DFT results

DFT-r2SCAN predicts that a Nb atom occupying a Sc lattice site in tetragonal InRuZrSc (P4mm, no. 99) (1 out of 8) has a lattice constant a of 3.217 Å, a lattice parameter c of 7.521 Å, an average distance from the dopant site to its 13 nearest neighbors of 3.019 Å and a ΔV/V (per-atom volumes) of -0.164 %.